{"formula": "Ba3Sc2ZrO9", "sg": "P-3m1", "case": "+1.5% biaxial strain in the (11-20) plane", "xc": "r2SCAN meta-GGA", "strain normal to the (11-20) plane [%]": -1.154}
{"formula": "CNNb₂Ta₂", "sg": "P3m1, #156", "case": "-1% isotropic strain within the (112̄0) plane", "xc": "r2SCAN meta-GGA", "strain normal to the (11-20) plane [%]": 0.736}
{"formula": "rhombohedral Bi", "sg": "R3̄m, #166", "case": "+1.6% isotropic strain within the (112̄0) plane", "xc": "r2SCAN meta-GGA", "strain normal to the (11-20) plane [%]": -1.029}
{"formula": "ordered Cd₀.₄Zn₀.₆Se₀.₆Te₀.₄", "sg": "R3m, #160", "case": "+1% isotropic strain within the (112̄0) plane", "xc": "r2SCAN meta-GGA", "strain normal to the (11-20) plane [%]": -0.813}
{"formula": "h-MgO", "sg": "P6₃/mmc, #194", "case": "+1.5% isotropic strain within the (112̄0) plane", "xc": "r2SCAN meta-GGA", "strain normal to the (11-20) plane [%]": -1.548}
{"formula": "corundum-type In₂S₃", "case": "-2% isotropic strain within the (112̄0) plane", "xc": "HSE06 hybrid DFT", "strain normal to the (11-20) plane [%]": 2.033}
{"formula": "Hf6PtAl2", "sg": "P-62m", "case": "-2% biaxial strain in the (11-20) plane", "xc": "r2SCAN meta-GGA", "strain normal to the (11-20) plane [%]": 1.637}
{"formula": "α-Ge₃N₄", "case": "+1.2% isotropic strain within the (112̄0) plane", "xc": "r2SCAN meta-GGA", "strain normal to the (11-20) plane [%]": -0.852}
{"formula": "OTi₆", "sg": "P3̄1m, #162", "case": "+1% isotropic strain within the (112̄0) plane", "xc": "r2SCAN meta-GGA", "strain normal to the (11-20) plane [%]": -0.857}
{"formula": "hexagonal CdTe", "case": "+1% isotropic strain within the (112̄0) plane", "xc": "HSE06 hybrid DFT", "strain normal to the (11-20) plane [%]": -0.926}
{"formula": "Ni2Co3Pd", "sg": "P-6m2", "case": "-1.5% biaxial strain in the (11-20) plane", "xc": "r2SCAN meta-GGA", "strain normal to the (11-20) plane [%]": 1.710}
{"formula": "BiInO₂", "sg": "P6₃/mmc, #194", "case": "-2.4% isotropic strain within the (112̄0) plane", "xc": "r2SCAN meta-GGA", "strain normal to the (11-20) plane [%]": 2.584}
{"formula": "2H-AgAlO₂", "case": "+1.5% isotropic strain within the (112̄0) plane", "xc": "r2SCAN meta-GGA", "strain normal to the (11-20) plane [%]": -0.694}
{"formula": "GaN", "case": "+2% isotropic strain within the (112̄0) plane", "xc": "r2SCAN meta-GGA", "strain normal to the (11-20) plane [%]": -1.124}
{"formula": "Ga4In2PSb5", "sg": "P3m1", "case": "+2.4% biaxial strain in the (11-20) plane", "xc": "r2SCAN meta-GGA", "strain normal to the (11-20) plane [%]": -1.363}
{"formula": "AlB2-type CrB2", "sg": "P6/mmm", "case": "+0.75% biaxial strain in the (11-20) plane", "xc": "r2SCAN meta-GGA", "strain normal to the (11-20) plane [%]": -0.264}
{"formula": "La₃S₆Y", "sg": "P3m1, #156", "case": "-1.5% isotropic strain within the (112̄0) plane", "xc": "r2SCAN meta-GGA", "strain normal to the (11-20) plane [%]": 1.803}
{"formula": "wurtzite GaAs", "sg": "P63mc", "case": "-1.5% biaxial strain in the (11-20) plane", "xc": "r2SCAN meta-GGA", "strain normal to the (11-20) plane [%]": 0.875}
{"formula": "CGaHfTa", "sg": "P3̄m1, #164", "case": "-1% isotropic strain within the (112̄0) plane", "xc": "r2SCAN meta-GGA", "strain normal to the (11-20) plane [%]": 0.634}
{"formula": "ordered PbS₀.₈Te₀.₂", "sg": "R3̄m, #166", "case": "-1% isotropic strain within the (112̄0) plane", "xc": "HSE06 hybrid DFT", "strain normal to the (11-20) plane [%]": 0.754}
{"formula": "epsilon-Co₃N", "case": "-2.25% isotropic strain within the (112̄0) plane", "xc": "DFT (PBEsol)", "strain normal to the (11-20) plane [%]": 2.386}
{"formula": "GaIn₂SeTe₂", "sg": "P3̄m1, #164", "case": "+1.5% isotropic strain within the (112̄0) plane", "xc": "r2SCAN meta-GGA", "strain normal to the (11-20) plane [%]": -1.405}
{"formula": "F₆MoSr", "sg": "P312, #149", "case": "+0.8% isotropic strain within the (112̄0) plane", "xc": "HSE06 hybrid DFT", "strain normal to the (11-20) plane [%]": -1.248}
{"formula": "hexagonal CW", "sg": "P6̄m2, #187", "case": "-3% isotropic strain within the (112̄0) plane", "xc": "r2SCAN meta-GGA", "strain normal to the (11-20) plane [%]": 1.939}